With GGA-PBEsol, we obtain for Bi2Ge2S5 in #8 a volume of 23.9 Å³ per atom.
With GGA-PBE, we obtain for Cd4Se2STe in Pmm2 an energy of formation of -0.57 eV per atom.
Calculations on a two-dimensional (2D) nanosheet of NbS2 in #164 (2L) with LDA yield a density of states within about 0.2 eV of the Fermi level of 0.575 states/eV per atom.
Calculations on In-site Pb (site 1 of 3) in As6In7P in #146 (1 of 14 replaced) with r²SCAN (remark: doubtful) yield a net spin moment of the cell of 0.334 μB and a largest spin moment on one atom of 0.040 μB.
Calculations on Mo substituting for Nb in Li2NbAsO6 in R3 (1 in 4) with GGA-PBEsol yield a substitution energy of 2.80 eV.
With LDA, we obtain for PbS2Sn in #123 a volume of 23.8 Å³ per atom.
Experimentally, TaPbS2 (P63/mmc) has a = 3.32 Å (hexagonal). With LDA, we obtain for TaPbS2 in P63/mmc a lattice constant a of 3.299 Å, a lattice constant c of 17.62 Å, a density of 9.043 g/cm³, a mean distance to the nearest neighbour of 2.552 Å and a shortest distance between two atoms of 2.446 Å.
Calculations on Si-site Ga (site 4 of 4) in C5Si4Ta in #156 (1 of 28 replaced) with GFN1-xTB (tight binding) yield a density of states within about 0.4 eV of the Fermi level of 0.234 states/eV per atom.